Simulation summary

gas-phase reaction GeMe3 → GeMe2 + Me | ωB97M(2)//PBE0-D3(BJ) (remark: a structure keeps a stray imaginary mode) | BDE_298: 208.2 kJ/mol
amorphous In-Ga-Zn oxide (In:Ga:Zn = 2:1:2), O vacancy (charge +1; the missing O was bonded to 1 In, 1 Ga and 1 Zn; nearest metals In at 2.1 Å, Zn at 2.2 Å, Ga at 2.5 Å, Zn at 3.4 Å and Zn at 3.5 Å) | DFT (r2SCAN) (remark: not checked against measurements; a learned potential made the glass; it may ionize in a larger cell; this form is never the stable one in HSE06) | root-mean-square width of the entire electron spin resonance spectrum arising from indium, gallium and hydrogen hyperfine interactions: 299.4 mT | RMS field spread σB of the whole In, Ga and H EPR hyperfine pattern about its center of gravity (largest single-nucleus contribution excluded): 22.3 mT | spin PR (fraction of the ~160-atom supercell): 0.056
the gas-phase dissociative electron attachment e⁻ + iPrCpH → C7H9⁻ (SMILES C[CH]C1=CC=CC1) + CH3, parent molecule: 1-isopropylcyclopentadiene | PBE0-D3(BJ)//ωB97X-D3(BJ) (remark: not checked against measurements) | thermodynamic energy threshold E_thr at 0 K: 2.28 eV
amorphous In-Ga-Zn-O (In:Ga:Zn = 2:1:1), O atom (bonded to 2 In and 1 Ga; 3.63 Å from the defect) at an O vacancy holding one H (charge -1; as H on metal; the missing O was bonded to 1 In, 1 Ga and 1 Zn; nearest metals In at 2.2 Å, In at 2.6 Å, Ga at 3.3 Å, Zn at 3.6 Å and Ga at 3.8 Å) | DFT (r2SCAN) (remark: not checked against measurements; a learned potential made the glass; it may ionize in a larger cell; metals trap two of the electrons, and in HSE06 such forms are almost never as stable as charge +1; includes a lasting rearrangement of the glass; without the cell's charged background, about 0.2 eV higher per unit of positive charge; with the core hole its sign may differ) | initial-state O 1s core-level binding energy shift relative to the O average in the defect-free film: -0.12 eV | initial-state O 1s core-level binding energy shift relative to the same atom in the defect-free structure: 0.03 eV
second transition state in the aqueous cleavage of the Si-N bond of Si(NH2)3-NH2 (a cluster model of silicon nitride) by HF with acetic acid, 3 further explicit waters, etchant at 1 mol/L, its parts already together, associative path; at this point: H transfer | B3LYP-D4/C-PCM | Si–N distance to the leaving group: 2.000 angstrom | imaginary frequency magnitude: 653 cm^-1
SiBCN (amorphous, 8 at% H, model formula Si28B24N54C8H10), reaction B-N + HF → B-F + H-N of one molecule with one B-N bond, at one 1.45 Å bond picked for a low transition state and for a low product, with the attacked B bonded to 3 N, and the leaving N to 1 H and 2 B at angles of 104° and 118° to the bond, in the product | r2SCAN+rVV10 (remark: the glass is a bond-switching model; the attacked bond doesn't fully break) | B–N distance for the scissile bond (attacked to departing atom): 1.59 angstrom | distance from the molecule-derived F to the attacked B site: 1.43 angstrom | distance d(F–H) between the molecule's F and the H being transferred: 2.54 angstrom | N···H distance (leaving atom to transferred atom): 1.03 angstrom
theta-aluminum oxide, V_Al–V_O pair, charge 0, spin 1/2, on the Al site with 4 O at a mean 1.77 Å and the O site with 3 Al at a mean 1.83 Å, about Cs symmetry, nucleus: O with 4 Al at 1.81 to 2.03 Å, 2.61 Å from the atom with the most spin, mean of 2 alike | r2SCAN on HSE06 geometries | nuclear quadrupole coupling constant of ¹⁷O: -0.93 MHz | Voronoi atomic spin population ρ: 0.034 electrons
ZrCl6²⁻ (aq), octahedral, singlet | B3LYP-D4/C-PCM with 12 explicit outer waters | average Zr–Cl bond length: 2.498 angstrom | number of solute–outer water hydrogen bonds with the solute as donor: 0.00 | number of hydrogen bonds accepted from outer-sphere water molecules: 5
B2H6 adsorbed on hydroxylated wurtzite ZnO(10-10), with 3.0 terminal OH, 3.0 bridging OH and 3.0 H2O per nm², coverage 0.75 per nm², reacted: 1 of its B on 1 O, rearranged, and in the adsorbate 1 B-H bond opened, and in the surface 1 O-H bond opened and 1 O-H bond formed | r2SCAN+rVV10 (remark: not checked against measurements; other products may be lower) | reactive chemisorption energy, gas-phase reference (negative = exothermic): -0.83 eV
gaseous Ni(C2H4)(CO), name: carbonyl(ethylene)nickel | CCSD(T)//ωB97X-D3(BJ) (remark: not checked against measurements; a large triples correction) | ionisation energy (vertical): 7.75 eV | adiabatic ionization energy: 7.39 eV
monoclinic (P21/c) HfO2 with Te on 12.5% of the cation sites, stress-free, one quasi-random Hf28Te4O64 cell | DFT (LDA) (remark: not checked against measurements) | pseudocubic short-axis length: 5.097 angstrom | intermediate edge length of the pseudocubic cell: 5.140 angstrom | maximum pseudocubic lattice parameter: 5.292 angstrom
silicon vacancy on the Ru/Si-terminated (110) face of RuSi in the CsCl structure, ideal cut | DFT-PBEsol (remark: the same calculation in r2SCAN missed its lab check on pure metals' adatoms) | diffusion barrier Em along [001]: 0.78 eV | activation energy for diffusion along [001] (formation + migration), stoichiometric crystal at 300 °C: 3.29 eV | diffusion barrier Em perpendicular to [001]: 1.95 eV | diffusion activation energy Q = E_f + Em across [001], stoichiometric crystal at 300 °C: 4.46 eV